Stillinger-Weber (force field) run on Hg4Zn4S5Se3 [Cm], +1% uniaxial strain along [100] finished: elastic strain energy = 0.514 meV per atom, applied uniaxial stress (σ > 0 for tension) = 0.697 GPa
PET-MAD-S 1.6 (machine-learned potential) run on La₄SbP₃ [Pm3̄m, no. 221] finished: longitudinal wave velocity of the polycrystalline aggregate = 4.609 km/s, aggregate shear-wave velocity V_S = 2.801 km/s, Debye temperature from elastic constants = 298.8 K